Computed values

Mo$_{6}$CoIr in Pm$\bar{3}$ by PBEsol+DMFT -> largest long-lived d-shell local moment in the paramagnetic state 0.615 Bohr magnetons, largest instantaneous d-electron local moment 1.771 Bohr magnetons, quasiparticle mass enhancement 1/Z 1.317
Fe$_{3}$GaSn$_{2}$ in P6/mmm, neutral tin vacancy, supercell of 36 atoms by PBEsol+DMFT -> largest long-lived d-shell local moment in the paramagnetic state 1.824 Bohr magnetons, largest instantaneous d-electron local moment 2.358 Bohr magnetons